Calculated properties

Crystal	Symmetry	Functional	Result
NaInHfF6	P-31c	r2SCAN shifted to the HSE06 gap	refractive index at long wavelengths 1.56; electronic permittivity 2.42; refractive index at 589 nm 1.58; birefringence at long wavelengths 0.001; birefringence at 589 nm 0.000; Abbe number 29
MnPtSnO$_{6}$	P4$_{2}$nm, tetragonal	r2SCAN+U shifted to the HSE06 gap	refractive index at long wavelengths 2.53; electronic permittivity 6.41; refractive index at 589 nm 2.79; birefringence at long wavelengths 0.175; birefringence at 589 nm 0.150; onset of direct absorption at 1 per μm 2.13 eV
Na2PbHfCl8	P2/m	r2SCAN+rVV10 shifted to the HSE06 gap	refractive index at long wavelengths 1.83; electronic permittivity 3.35; refractive index at 589 nm 1.88; birefringence at long wavelengths 0.096; birefringence at 589 nm 0.116; Abbe number 23
FeIn$_{2}$Se$_{4}$	I$\bar{4}$2m, tetragonal	r2SCAN+rVV10 shifted to the HSE06 gap	refractive index at long wavelengths 2.51; electronic permittivity 6.28; refractive index at 589 nm 2.74; birefringence at long wavelengths 0.066; birefringence at 589 nm 0.094; onset of direct absorption at 1 per μm 2.23 eV
SrHfS$_{3}$	P2$_{1}$/m, monoclinic	r2SCAN shifted to the HSE06 gap	refractive index at long wavelengths 2.48; electronic permittivity 6.16; refractive index at 589 nm 2.70; birefringence at long wavelengths 0.221; birefringence at 589 nm 0.260; onset of direct absorption at 1 per μm 2.42 eV
La2GeAt2	R-3m	r2SCAN shifted to the HSE06 gap + spin-orbit coupling	refractive index at long wavelengths 3.49; electronic permittivity 12.2; refractive index at 589 nm 2.46; birefringence at long wavelengths 0.710; birefringence at 589 nm 0.706; onset of direct absorption at 1 per μm 0.66 eV
RbLiF$_{3}$	P2$_{1}$/c, monoclinic	r2SCAN shifted to the HSE06 gap	refractive index at long wavelengths 1.86; electronic permittivity 3.47; refractive index at 589 nm 2.28; birefringence at long wavelengths 0.881; birefringence at 589 nm 1.563; onset of direct absorption at 1 per μm 2.69 eV
KMnSbI$_{6}$	P312, trigonal	r2SCAN+U+rVV10 shifted to the HSE06 gap	refractive index at long wavelengths 2.29; electronic permittivity 5.24; refractive index at 589 nm 2.51; birefringence at long wavelengths 0.078; birefringence at 589 nm 0.122; Abbe number 6.6
Gd$_{3}$BiO$_{4}$Cl$_{4}$	Amm2, orthorhombic	r2SCAN shifted to the HSE06 gap	refractive index at long wavelengths 2.05; electronic permittivity 4.20; refractive index at 589 nm 2.09; birefringence at long wavelengths 0.060; birefringence at 589 nm 0.063; Abbe number 38
Ca$_{2}$Bi$_{10}$O$_{17}$	P1, triclinic	r2SCAN+rVV10 shifted to the HSE06 gap	refractive index at long wavelengths 2.30; electronic permittivity 5.30; refractive index at 589 nm 2.41; birefringence at long wavelengths 0.117; birefringence at 589 nm 0.144; Abbe number 16
CeYAsO2	I4mm	r2SCAN shifted to the HSE06 gap	refractive index at long wavelengths 4.36; electronic permittivity 19.0; refractive index at 589 nm 1.55; birefringence at long wavelengths 1.323; birefringence at 589 nm 0.389; onset of direct absorption at 1 per μm 0.59 eV
Ba$_{3}$BeON$_{2}$	P4/mmm, tetragonal	r2SCAN shifted to the HSE06 gap	refractive index at long wavelengths 2.25; electronic permittivity 5.07; refractive index at 589 nm 2.32; birefringence at long wavelengths 0.238; birefringence at 589 nm 0.186; onset of direct absorption at 1 per μm 1.52 eV
Pb2TiO(SeO3)2ClF	P21	r2SCAN shifted to the HSE06 gap	refractive index at long wavelengths 2.04; electronic permittivity 4.16; refractive index at 589 nm 2.10; birefringence at long wavelengths 0.149; birefringence at 589 nm 0.166; Abbe number 25
C$_{7}$H$_{4}$CuN$_{4}$O$_{3}$	P$\bar{1}$, triclinic	r2SCAN+rVV10 shifted to the HSE06 gap	refractive index at long wavelengths 1.82; electronic permittivity 3.32; refractive index at 589 nm 1.88; birefringence at long wavelengths 0.486; birefringence at 589 nm 0.553; onset of direct absorption at 1 per μm 2.55 eV
demicheleite-(I) (BiSI)	Pnma, orthorhombic	r2SCAN shifted to the HSE06 gap + spin-orbit coupling	refractive index at long wavelengths 3.16; electronic permittivity 10.0; refractive index at 589 nm 3.95; birefringence at long wavelengths 0.511; birefringence at 589 nm 0.897; onset of direct absorption at 1 per μm 1.74 eV
SrLaAgTe3	P21/m	r2SCAN+rVV10 shifted to the HSE06 gap	refractive index at long wavelengths 2.74; electronic permittivity 7.49; refractive index at 589 nm 3.13; birefringence at long wavelengths 0.031; birefringence at 589 nm 0.066; onset of direct absorption at 1 per μm 2.09 eV